First-principles data

At the r2SCAN level, Ga$_3$InZn$_2$Pd$_8$Sc$_2$ (Immm, orthorhombic) shows a mean distance from In to its 8 nearest neighbours of 2.785 Å.
According to r2SCAN, Sc4Rh8Zn2InGe (C2/m) has a mean distance from In to its 8 nearest neighbours of 2.746 Å and a mean distance from Ge to its 8 nearest neighbours of 2.655 Å.
At the PBEsol level, Bi$_2$InMgPd$_8$Mn$_4$ (C2/m, monoclinic) shows a mean distance from In to its 8 nearest neighbours of 2.745 Å and a mean distance from Mg to its 8 nearest neighbours of 2.685 Å.